Computed values

* rutile-type ZrO2 in P42/mnm, at 4 GPa: DFT-PBEsol minimum optical phonon frequency ω<sub>min</sub> at the Γ point (imaginary modes negative) 88.24 1/cm, Tr(κ<sub>L</sub>)/3 at 300 K 17.75 W/(m·K), phonon thermal conductivity κ<sub>ph</sub> in the plane normal to c at 300 K 15.78 W/(m·K), lattice thermal conductivity κ<sub>L</sub> along c at 300 K 21.67 W/(m·K), mean κ<sub>lat</sub> of the monoisotopic crystal at T = 300 K 17.98 W/(m·K); vs experiment: ZrO2 (cubic, Fm-3m) at ambient pressure: thermal conductivity 2 W/(m K) (ceramic); ZrO2 (fluorite, Fm-3m) at ambient pressure: thermal conductivity 2.1 W/(m K); ZrO2 (phase not stated) at ambient pressure: thermal conductivity 2 W/(m K) (typical value)
* Ca<sub>2</sub>GeSi in #38: PET-MAD-S 1.6 (machine-learned potential) minimum optical phonon frequency ω<sub>min</sub> at the Γ point (imaginary modes negative) 106.9 1/cm